Calculated properties

cubic ZnSe, P_Se center, defect charge -1, carrier-phonon scattering not included by HSE06 (partly with r2SCAN force constants) + T-matrix and Boltzmann transport (remark: the same calculation in r2SCAN missed its lab check on dopants that give free carriers; the defect's scattering is probably a little low) → threshold defect concentration (10% decrease in lattice thermal conductivity κ_lat, 300 K) 8.4e+19 cm⁻³
the aqueous oxidation of the Si-C bond of Si(OH)F2-CH2SiH3 (a cluster model of SiC or SiCO) by peracetic acid, 3 further explicit waters, etchant at 1 mol/L, multistep oxidation by ωB97M-V/SMD//B3LYP-D4 (remark: this method missed its lab check; probably too high, as this functional overestimates saddles with a long O-O bond) → gas-phase electronic contribution to the activation free energy at 25 °C 100.6 kJ/mol, contribution of implicit solvation to the free energy of activation at 25 °C -41.9 kJ/mol, ΔZPVE term in ΔG‡ (25 °C) 7.1 kJ/mol, thermal enthalpy correction to ΔG‡ (excluding ZPE) at 25 °C -1.5 kJ/mol, entropic barrier −TΔS‡ at 25 °C 59.3 kJ/mol
gaseous MoMe(CO)3, name: tricarbonyl(methyl)molybdenum by binary-encounter-Bethe (BEB) theory on G0W0 levels//ωB97X-D3(BJ) (remark: not checked against measurements) → Maxwellian-averaged ionization rate coefficient at an electron temperature of 2 eV 8.9e-16 m³/s, Maxwellian-averaged ionization rate coefficient at an electron temperature of 3 eV 5.3e-15 m³/s, Maxwellian-averaged ionization rate coefficient at an electron temperature of 5 eV 2.8e-14 m³/s, Maxwellian-averaged ionization rate coefficient at an electron temperature of 10 eV 1.3e-13 m³/s
CH3OH* dissociation to CH2OH* and H* on the Ru(0001) surface at a Cp precoverage of 1.9 nm⁻², lateral cell area: 1.59 nm² by r2SCAN+rVV10//rev-vdW-DF2 (remark: not checked against measurements) → ΔE_rxn (species adsorbed separately) -0.28 eV
gaseous Pd(O2CH)2, name: bis(formato)palladium by G0W0@ωB97X-D3(BJ)//ωB97X-D3(BJ) (remark: not checked against measurements) → vertical ionization energy from occupied level 19 (counted from the HOMO, degenerate levels as one) 34.2 eV
InGaZnO4 [P2/m], V_O center, Ga and Zn ordered in rows, charge +1, spin 1/2, on the O site with 3 In and 1 Zn at a mean 2.12 Å, about Cs symmetry, nucleus: In with 5 O at 2.12 to 2.20 Å, with the most spin by r2SCAN on HSE06 geometries (remark: this charge is never the stable one; the isotropic part lacks core polarization) → Fermi contact hyperfine parameter a of ¹¹⁵In 1018 MHz, b(¹¹⁵In) (A∥ = a + 2b) 28.4 MHz
MoCl5/β-Ga2O3(010) adsorption system, bare surface, coverage 0.73 per nm², reacted: split into MoCl3 (on O) and 2 × Cl (on Ga), 2 Mo-Cl bonds opened by HSE06-D3//r2SCAN+rVV10 (remark: not checked against measurements; the surface is metastable, as it has a lower form; other products may be lower) → energy of reactive adsorption from the gas phase, negative for exothermic adsorption -5.59 eV
beta-Si3N4 [P63/m], C on N's site next to Si on N's site, charge -1, spin 1/2, on the N site with 3 Si at a mean 1.73 Å and the N site with 3 Si at a mean 1.73 Å, about C1 symmetry, nucleus: Si with 3 N at 1.73 to 1.74 Å and 1 Si at 2.19 Å, 3.55 Å from the atom with the most spin by HSE06 hybrid DFT (remark: this charge is never the stable one; the isotropic part lacks core polarization) → ²⁹Si Fermi contact term -67.0 MHz, silicon-29 dipolar hyperfine coupling constant (A∥ − A_iso)/2 -3.09 MHz
Mg diffusion along the Cu(111)/Al-terminated α-Al2O3(0001) coincidence interface, commensurate 13:4 interface supercell, rotated 13.9°, Al2O3 strained -4.2%/-4.2% by RPBE (remark: the same calculation in r2SCAN missed its lab check; an idealized interface; metastable, as the host can rebuild around the defect; the cell's two interfaces act on each other across the thin layer) → relative stability of the Mg_Cu–V_Cu pair (energy above the most stable Mg state there) 0.00 eV, energy difference between the Mg interstitial or interstitialcy and the most stable state of Mg there 0.67 eV
zinc-blende InP, nearest-neighbor Sn_In–V_P pair, charge +1, spin 1/2, about Cs symmetry, nucleus: P with 3 In at 2.57 Å and 1 Sn at 2.61 Å, 4.83 Å from the atom with the most spin by r2SCAN on HSE06 geometries (remark: this charge is never the stable one; the isotropic part lacks core polarization) → ³¹P Fermi contact hyperfine constant 75.1 MHz, b(³¹P) (A∥ = a + 2b) 8.53 MHz
clean ZrN(100) surface, ordered monolayer of the amine C12H27N (R-NH2 → RNH2*, R = dodecyl), 3.82 molecules per square nanometre, with 2 in the computational cell by optB88-vdW on rev-vdW-DF2 geometries (remark: not checked against measurements) → energy change per molecule on reaction of the gas with the uncoated surface (negative if energy is released) -2.35 eV
wurtzite GaN, nearest-neighbor Al_Ga–Mn_Ga pair, charge +1, spin 3/2, about C1 symmetry, nucleus: Ga with 4 N at 1.93 to 2.00 Å, 3.21 Å from the atom with the most spin by PBEsol on HSE06 geometries (remark: the isotropic part lacks core polarization) → Fermi contact term for ⁶⁹Ga 25.4 MHz, Ga-69 dipolar hyperfine constant A_dip (A∥ = A_iso + 2A_dip) 2.00 MHz
gas-phase abstraction Sc(Me-amd)3 + CH3 → Sc(CH3NC(CH3)NCH2)(Me-amd)2 + CH4, Me-amd: N,N'-dimethylacetamidinate by PBE0-D3(BJ)//ωB97X-D3(BJ) (remark: the same calculation in ωB97M-V missed its lab check on activation energies) → enthalpy of activation at 298 K (doublet pathway, from separated reactants) 7.5 kJ/mol
clean Si(001)-2×1, band of the bend of SiH bonded to three Si (2 modes per cell) at the reacting site after the step GeH4(g) → GeH3* + H* (at the two atoms of one dimer (bare Si and bare Si)), 2.4 nm² cell by r2SCAN+rVV10 (remark: not checked against measurements; the product may have lower forms) → IIR per cell (E ⊥ surface) 0.4 km/mol
amorphous In-Ga-Zn oxide (In:Ga:Zn = 3:2:1), O atom (bonded to 3 In and 1 Zn; 3.91 Å from the defect) at an O vacancy holding two H (charge +2; as one H on metal and a hydroxyl; the missing O was bonded to 3 In and 1 Ga; nearest metals In at 2.1 Å, In at 2.2 Å, Ga at 2.4 Å, In at 2.4 Å and Ga at 3.7 Å) by r2SCAN meta-GGA (remark: such values missed their lab check; a learned potential made the glass) → ¹⁷O quadrupolar coupling constant C_Q 2.72 MHz, quadrupolar asymmetry 0.71
Si(SiH3)F2-H + ClO⁻ reaction (aqueous Si-H oxidation, cluster model of Si), stepwise oxidation mechanism, 3 additional explicit waters, etchant concentration 1 mol/L by LC-ωPBE-D3(BJ)/SMD//B3LYP-D4 (remark: this method missed its lab check) → ΔG(separated reactants → reactant complex) at 25 °C 30.3 kJ/mol, free energy of the adduct intermediate relative to the isolated reactants at 25 °C -8.9 kJ/mol, ΔG‡_TS2 vs. infinitely separated reactants, H-O formation with Si-H and O-Cl scission, 25 °C 62.9 kJ/mol, product-complex free energy at 25 °C, referenced to the free reactants -415.5 kJ/mol
amorphous In-Ga oxide (In:Ga = 3:1), O atom (of a hydroxyl; neighbours In at 2.16 Å (which has 5 O), In at 2.36 Å (7 O), In at 2.47 Å (6 O); H at 0.979 Å; 0.98 Å from the defect) at interstitial H (charge +1; as a hydroxyl; nearest metals In at 2.7 Å, In at 2.7 Å, In at 2.8 Å, In at 2.9 Å and In at 3.0 Å) by LAK ΔSCF on r2SCAN geometries (remark: a learned potential made the glass; includes a lasting rearrangement of the glass; without the cell's charged background, about 0.2 eV higher per unit of positive charge) → ΔBE(O 1s) relative to the O mean in the defect-free film 1.48 eV
HfZrO4 [Cmmm], Co on Hf's site by HSE06 hybrid DFT → r_min(Co–O), charge state q = -2 2.11 angstrom, magnitude of the Co displacement from its lattice site for defect charge -2 0.00 angstrom, r_min(Co–O), charge state q = -3 2.15 angstrom, magnitude of the Co displacement from its lattice site for defect charge -3 0.00 angstrom
Mo(110) surface with a 1/2 ML (2×1) oxygen overlayer in threefold sites, C atom (in C4H10N; bonded to 2 H, N and C; one of 2 alike) of reacted Hf(NEt2)4 (split into C12H30HfN3 (on O) and C4H10N (on Mo)), at a coverage of 0.55/nm² by r2SCAN+rVV10 (remark: other products may be lower) → smallest bonded C–H distance 1.09 angstrom, length of the longest carbon–hydrogen bond 1.10 angstrom, d_C-N 1.49 angstrom, interatomic distance between bonded C atoms 1.51 angstrom, height relative to the topmost heavy atom of the surface before adsorption 1.8 angstrom
N diffusion along the coincidence interface of Rh(111) with Ta-terminated WC-type TaN(0001), matched at 16:13 surface cells, rotated by 13.9°, TaN strained by 1.5% and 1.5% by RPBE (remark: the same calculation in r2SCAN missed its lab check; an idealized interface) → diffusion barrier of interstitial N along [-101] 1.86 eV, diffusion barrier of interstitial N along [1-21] 1.86 eV
Zn atom occupying an W site in amorphous Ta40W35Si25, averaged over sites by RPBE on r2SCAN geometries (remark: not checked against measurements; a learned potential made the glass; only 1 site gave a value; sites were chosen for an easy hop of the host's atom) → binding energy to a neighboring W vacancy (positive = attractive) 0.13 eV, hopping barrier to a neighbouring vacant W site 1.67 eV, Q − Q_self for the vacancy hop, with W as the self-diffusing atom (barrier difference less binding) -1.05 eV
Hf [P63/mmc], Mo migration by the vacancy mechanism, on Hf's site, paired with a vacancy of Hf by r2SCAN meta-GGA (remark: not checked against measurements) → barrier to migration parallel to the (001) plane 0.68 eV, Em (3D), upper bound 0.74 eV, maximum saddle-point energy of the dopant-moving jumps, with the lowest dopant–vacancy pair as zero 0.68 eV, solute–vacancy binding enthalpy at 0 K (positive when the pair is bound) 0.16 eV
reaction Ni(acac)2(g) + 16 H2O(g) → Ni(s) + 10 CO2(g) + 23 H2(g), acac: acetylacetonate by rev-vdW-DF2 (remark: this method missed its lab check, putting depositions too far uphill) → reaction energy from total electronic energies 8.68 eV, thermodynamic driving force as ΔG of reaction at 200 °C, each gas at 1 bar -3.99 eV, thermodynamic driving force as ΔG of reaction at 300 °C, each gas at 1 bar -5.76 eV, thermodynamic driving force as ΔG of reaction at 400 °C, each gas at 1 bar -7.58 eV
BN, recoiling N atom, hexagonal BN structure, bonded to 3 B, 192-atom cell at 0 K, at r2SCAN+rVV10's lattice, kicked about 3° off [10-10], 57° from pointing at a bonded neighbour, on a line that passes 0.1 Å from the B atom 2.9 Å ahead by r2SCAN molecular dynamics (remark: not checked against measurements) → displacement threshold energy Ed for creating a stable defect of any kind 31.1 eV, threshold displacement energy for Frenkel pair formation (not necessarily involving the struck atom) 31.1 eV
sapphire (Al2O3), nearest-neighbor La_Al–V_O pair, total magnetization (μB): 0 for q = +2, 1 for q = +1, metastable minimum for q = +2 by DD-r2SCAN (remark: such barriers missed their lab check, and real ones can be far lower) → electron capture barrier from Marcus theory (initial charge state +2) 2.34 eV, classical hole capture barrier at charge +1 from the configuration coordinate diagram 2.04 eV, Marcus barrier for hole capture in charge state +1 1.87 eV
amorphous indium-gallium oxide (2:1 In:Ga), O atom (bonded to 1 In and 2 Ga; 3.27 Å from the defect) at interstitial H (charge -1; as a hydroxyl; nearest metals In at 2.5 Å, Ga at 2.7 Å, In at 2.8 Å, In at 2.8 Å and Ga at 2.9 Å) by r2SCAN meta-GGA (remark: such values missed their lab check; a learned potential made the glass; it may ionize in a larger cell; metals trap two of the electrons, and in HSE06 such forms are almost never as stable as charge +1; includes a lasting rearrangement of the glass) → ¹⁷O quadrupolar coupling constant C_Q 5.44 MHz, quadrupolar asymmetry 0.66
an adlayer of SiF on Ir(100), 1.19 nm² cell by r2SCAN+rVV10//rev-vdW-DF2 (remark: lies above a mixture of thinner and denser layers in rev-vdW-DF2) → ΔEf per adsorbate at θ = 2.5 nm⁻² (ref. HF(g), SiH4(g), H2(g)) -4.60 eV
*TiBr4 + *H → *TiBr3 + *HBr on C54-TiSi2(111), Si-terminated, with 17.6 H/nm² preadsorbed, lateral cell area: 1.36 nm² by r2SCAN+rVV10//rev-vdW-DF2 (remark: the same calculation in rev-vdW-DF2 missed its lab check on clean surfaces' barriers; the layer has a lower arrangement that the search missed; the barrier may be too high, as the path starts above the reactants' lowest state; the surface itself rearranges; the layer rearranges into a higher form than its reference, and a lower one may exist; the search may have missed a lower arrangement of the layer; may include a further rebuilding of the surface; the path's real top is probably higher; only an estimate, as no saddle converged; it binds differently on the clean surface) → transition-state energy relative to that on the clean surface, both referenced to the gas phase 1.63 eV
B_ad on Rh(100) by optB88-vdW//rev-vdW-DF2 (remark: the same calculation in rev-vdW-DF2 missed its lab check) → formation energy referenced to gas-phase BH3 and H2 -2.10 eV
In-Ga-Zn oxide (amorphous, 5:1:6 metal atomic ratio), Zn atom (bonded to 4 O; 3.92 Å from the defect) at an O vacancy with one H 3.2 Å away (charge -1; as H on metal; the missing O was bonded to 1 In, 1 Ga and 1 Zn; the metals nearest to the vacant site are In at 1.7 Å, In at 2.0 Å, In at 2.3 Å, Zn at 2.3 Å and Zn at 3.7 Å) by r2SCAN meta-GGA (remark: such values missed their lab check; a learned potential made the glass; the structure isn't a minimum in HSE06; metals trap two of the electrons, and in HSE06 such forms are almost never as stable as charge +1) → ⁶⁷Zn quadrupolar coupling constant C_Q -18.4 MHz, quadrupolar asymmetry 0.43
titanium at the coherent heterophase boundary joining the (111) plane of iridium to the (0001) plane of ruthenium, 1 solute per 0.77 nm², 1:1 surface unit cell match, twist angle 0°, Ru strain 0.5% and 0.5% by r2SCAN meta-GGA (remark: not checked against measurements; an idealized interface, with no sites tried inside the Ru; the conductor would break within itself first) → surface segregation energy of the solute at the Ru fracture surface relative to a substitutional site in bulk Ir (negative = favorable) 2.16 eV
Te segregant at the coincidence interface between Cu(111) and β-Si3N4(0001), area per solute 0.50 nm², supercell with 9:1 surface cells, rotation angle 0°, in-plane strains in Si3N4 of -0.3% and -0.3% by DFT (PBEsol) (remark: the same calculation in r2SCAN missed its lab check; an idealized interface, with no sites tried inside the Si3N4; the conductor would break within itself first; the fracture surfaces are metastable; holds only for this coverage, as the guest rebuilds the face; includes a transfer of charge that parted faces wouldn't have) → Rice-Wang ΔW_sep per solute, solute retained on the cleaved Si3N4 surface (< 0 embrittling) -1.07 eV